DFT results

WC run on δ-WN (space group P-6m2, hexagonal) finished: density of states N(E) averaged over approximately E_F ± 0.2 eV = 0.528 states/eV per atom, mean Fermi velocity ⟨v_F⟩ = 6.938 10⁵ m/s
LDA run on PtCoGeSi (space group Pmc2_1, orthorhombic) finished: density of states N(E) averaged over approximately E_F ± 0.2 eV = 0.253 states/eV per atom
LDA (VWN) run on Co3Fe (space group Pm-3m) finished: density of states N(E) averaged over approximately E_F ± 0.2 eV = 1.298 states/eV per atom, mean Fermi velocity ⟨v_F⟩ = 2.639 10⁵ m/s, spin polarization near the Fermi level = -38.85 %, highest spin magnetic moment among all atomic sites = 2.424 μ_B
PBE+D3(BJ) run on MoWTe4 (space group Pm, monoclinic), freestanding sheet, 2 ML finished: density of states N(E) averaged over approximately E_F ± 0.2 eV = 0.223 states/eV per atom
GGA-PBEsol run on TaGe2, (0001)-oriented slab, ca. 9 Å thick finished: density of states N(E) averaged over approximately E_F ± 0.2 eV = 0.686 states/eV per atom
r²SCAN run on Ra (space group Im-3m, cubic), (110) facet, t_film = 10.7 Å finished: density of states N(E) averaged over approximately E_F ± 0.2 eV = 0.962 states/eV per atom
LDA run on PdPt (space group P4/nmm), (100) surface, 6.9 Å film finished: density of states N(E) averaged over approximately E_F ± 0.2 eV = 1.920 states/eV per atom
GGA-PBEsol run on MnP-type NiSi (space group Pnma, orthorhombic), (100) facet, t_film = 5.2 Å finished: density of states N(E) averaged over approximately E_F ± 0.2 eV = 0.722 states/eV per atom